Computed values

an O vacancy with 2 N in place of 2 O beside it near the interface of monoclinic HfO2(001) on amorphous SiO2 (at a depth of 0.2 Å in monoclinic HfO$_2$ from interface 1) was studied in r²SCAN (remark: one site in one model; a metastable level in HSE06; involves a charge at which two N have bonded as N2 or its anion; a nearby site is lower; a lower state of another sort isn't counted; the defect moves or rebonds away from this site; includes a wider rearrangement of the stack; the same calculation in HSE06 missed its lab check), where its height of the +4/+3 charge-state transition level above the valence band maximum of monoclinic HfO$_2$ equals 1.16 eV.